{"compound": "ordered NiSe0.5Te0.5", "system": "ultrathin sheet", "method": "PBEsol", "density of states within about 0.2 eV of the Fermi level [states/eV per atom]": 1.387}
{"compound": "TiTaCN", "space_group": "P4/mmm", "system": "on the lattice of TiHfCN", "method": "revPBE", "density of states within about 0.2 eV of the Fermi level [states/eV per atom]": 0.381, "mean Fermi velocity [10⁵ m/s]": 7.390}
{"compound": "PdCo2Ni", "space_group": "Pmm2", "method": "r2SCAN", "density of states within about 0.2 eV of the Fermi level [states/eV per atom]": 0.981, "mean Fermi velocity [10⁵ m/s]": 2.947, "spin polarisation near the Fermi level [%]": -70.62, "largest spin moment on one atom [μB]": 2.030}
{"compound": "C15 CsBi2", "method": "r2SCAN", "remark": "doubtful: the k-mesh, or the interpolation on it, may be too coarse", "density of states within about 0.2 eV of the Fermi level [states/eV per atom]": 0.718}
{"compound": "VTa2C3", "space_group": "P-3m1", "method": "rev-vdW-DF2", "density of states within about 0.2 eV of the Fermi level [states/eV per atom]": 0.421}
{"compound": "MgGa3", "space_group": "Pm-3m", "method": "SCAN", "density of states within about 0.2 eV of the Fermi level [states/eV per atom]": 0.321, "mean Fermi velocity [10⁵ m/s]": 13.69}
{"compound": "PtNiCu2Al4", "space_group": "Pmmm", "method": "PBEsol", "density of states within about 0.2 eV of the Fermi level [states/eV per atom]": 0.248}
{"compound": "NbSSe", "system": "sheet", "method": "PBE", "density of states within about 0.2 eV of the Fermi level [states/eV per atom]": 0.933, "mean in-plane Young's modulus of the sheet [N/m]": 85.54}
{"compound": "Cs2HgGeCl6", "space_group": "Amm2", "system": "+1.5% uniaxial strain along [001]", "method": "PBEsol", "density of states within about 0.2 eV of the Fermi level [states/eV per atom]": 0.046, "energy relative to the unstrained cell [meV/atom]": 0.431, "uniaxial stress, positive in tension [GPa]": 0.308}
{"compound": "CoAu2CuSn4", "space_group": "P2/m", "system": "+1.5% uniaxial strain along [001], other dimensions held", "method": "r2SCAN", "density of states within about 0.2 eV of the Fermi level [states/eV per atom]": 0.494, "energy relative to the unstrained cell [meV/atom]": 1.875, "uniaxial stress, positive in tension [GPa]": 2.077}
{"compound": "CdCu3O4", "space_group": "P3m1", "method": "r2SCAN+D3(BJ)-ATM", "density of states within about 0.2 eV of the Fermi level [states/eV per atom]": 0.646, "spin polarisation near the Fermi level [%]": -78.55, "largest spin moment on one atom [μB]": 0.631}
{"compound": "YZrS2", "space_group": "R-3m", "system": "at 9 GPa", "method": "PBE", "density of states within about 0.2 eV of the Fermi level [states/eV per atom]": 0.440, "mean Fermi velocity [10⁵ m/s]": 7.749}
{"compound": "CoGa", "space_group": "Pm-3m", "system": "on the lattice of RuGa", "method": "PBEsol", "density of states within about 0.2 eV of the Fermi level [states/eV per atom]": 0.735, "mean Fermi velocity [10⁵ m/s]": 2.723, "spin polarisation near the Fermi level [%]": 37.68, "largest spin moment on one atom [μB]": 0.252}
{"compound": "Pb2HfRuO6", "space_group": "I4/m", "system": "+2.4% biaxial strain in the (110) plane, other dimensions held", "method": "PBEsol", "density of states within about 0.2 eV of the Fermi level [states/eV per atom]": 0.306, "spin polarisation near the Fermi level [%]": -91.72, "largest spin moment on one atom [μB]": 1.364, "mean in-plane stress, positive in tension [GPa]": 9.627}
{"compound": "W3Ge2Si4", "space_group": "Cm", "method": "LAK", "remark": "doubtful", "density of states within about 0.2 eV of the Fermi level [states/eV per atom]": 0.073}
{"compound": "Ta2NbN3", "space_group": "P-6m2", "system": "+1.6% uniaxial strain along [1-100]", "method": "LAK", "density of states within about 0.2 eV of the Fermi level [states/eV per atom]": 0.027}
{"compound": "CsCl-type ZrRu", "method": "PBEsol", "density of states within about 0.2 eV of the Fermi level [states/eV per atom]": 0.304, "mean Fermi velocity [10⁵ m/s]": 6.464, "Drude plasma energy (mean over directions) [eV]": 4.938, "resistivity times mean free path, ρλ (mean over directions) [10⁻¹⁶ Ω m²]": 15.87}
{"compound": "V4CN3", "space_group": "P3m1", "system": "-2.25% uniaxial strain along [11-20]", "method": "PBEsol", "density of states within about 0.2 eV of the Fermi level [states/eV per atom]": 0.688}
{"compound": "HgSiBi2", "space_group": "P3m1", "method": "r2SCAN", "density of states within about 0.2 eV of the Fermi level [states/eV per atom]": 0.458, "mean Fermi velocity [10⁵ m/s]": 4.559}
{"compound": "Pt3Cu", "space_group": "Pmmm", "system": "at 2.5 GPa", "method": "LAK", "density of states within about 0.2 eV of the Fermi level [states/eV per atom]": 1.254}
{"compound": "TaNbV", "space_group": "Imma", "system": "-0.75% biaxial strain in the (001) plane", "method": "PBE", "remark": "doubtful: the average over energy may be far from the value at the Fermi level itself, and can even change the other way", "density of states within about 0.2 eV of the Fermi level [states/eV per atom]": 0.989}
{"compound": "HfZrVTe6", "space_group": "P3m1", "system": "+1.5% uniaxial strain along [1-100]", "method": "PBE", "density of states within about 0.2 eV of the Fermi level [states/eV per atom]": 0.480, "spin polarisation near the Fermi level [%]": 42.65, "largest spin moment on one atom [μB]": 1.929}
{"compound": "KLaRu2O6", "space_group": "P4/mmm", "method": "PBE", "density of states within about 0.2 eV of the Fermi level [states/eV per atom]": 0.674, "spin polarisation near the Fermi level [%]": 8.62}
{"compound": "Zr2MoRh3", "space_group": "R-3m", "method": "r2SCAN", "density of states within about 0.2 eV of the Fermi level [states/eV per atom]": 0.847}